Simulation summary

DFT-PBEsol run on ScPt3Ga3 (R-3, No. 148) (remark: without LO-TO splitting) finished: top optical phonon = 267 cm-1
PET-OMat-S (machine-learned potential) run on TaZn8 (I4/mmm, No. 139) (remark: without LO-TO splitting) finished: top optical phonon = 181 cm-1
MACE-MPA-0 (machine-learned potential) run on Mg2CdZnSe4 (I-42m, No. 121) (remark: without LO-TO splitting) finished: top optical phonon = 261 cm-1
MACE-MPA-0 (machine-learned potential) run on IrRhAl4 (C2/m, No. 12) (remark: without LO-TO splitting) finished: top optical phonon = 418 cm-1